Simulation summary

| formula | space group | system | functional | result |
|---|---|---|---|---|
| CuFeO3 | No. 148 | - | HSE06 hybrid DFT | computed energy band gap 1.53 eV |
| YIn3S6 | No. 146 | - | AMSET (on r²SCAN's bands) | electron mobility (μ_e) of the cell's absorber 157.2 cm²/Vs; μ_h in the photovoltaic cell 9.9 cm²/Vs |
| VWO4(0 0 1) | No. 60 | - | r2SCAN meta-GGA | work function Φ 4.72 eV |
| NdTa2O6F(0 1 0) | No. 74 | - | r2SCAN meta-GGA | surface energy 1.14 J/m² |
| LaIrSn | P-62m | (11-21) surface | r2SCAN meta-GGA | surface energy 1.05 J/m² |
| Sr-gehlenite (Sr2Al2SiO7) | No. 35 | - | r2SCAN meta-GGA | ρ_calc 3.78 g cm⁻³; energy above the convex hull of competing phases 22 meV/atom; E_coh 6.25 eV/atom |
| antiperovskite Mg3AsN | No. 221 | - | AFQMC on the volume (with the RPA's size correction) | AFQMC bulk modulus 95.1 GPa; equilibrium volume V_0 from auxiliary-field QMC 14.94 Å3/atom; relative change in cell volume on going from DFT to auxiliary-field QMC 0.5 % |
| ScFeGe2 | No. 55 | - | r2SCAN meta-GGA | ρ_calc 6.50 g cm⁻³; energy above the convex hull of competing phases 9 meV/atom; E_coh 4.59 eV/atom; electronic DOS g(E_F) 0.44 per eV per atom |
| Sm2FeGe4 | No. 38 | - | r2SCAN meta-GGA | modulus of rigidity 50 GPa; elastic modulus 124 GPa |
| orthorhombic gadolinium scandate | - | - | r2SCAN meta-GGA | bulk modulus 177 GPa |
| half-Heusler ThRhSb | - | - | the relaxation of a second structure type (r²SCAN) | computed Kohn–Sham gap of the ZrBeSi-type phase 0.00 eV |
| hexagonal Mn5Si3(10-12) | - | - | r2SCAN meta-GGA | surface energy 1.73 J/m² |
| Na2Sn2O3 | No. 199 | - | r²SCAN+rVV10 | V/N 16.1 Å3/atom |
| Ir2Si3(10-14) | No. 167 | - | r2SCAN meta-GGA | surface energy 1.18 J/m² |
| Nb2CoB2 | Immm | - | r2SCAN meta-GGA | largest atom-resolved magnetic moment 0.81 μB; magnetization 0.00 T; absolute spin polarisation at the Fermi level 0.00 %; energy change from FM to the most stable non-FM ordering -20 meV per magnetic atom |
| Sr2Ru2O7 | Fd-3m | - | r2SCAN meta-GGA | net magnetization 0.02 μB/atom |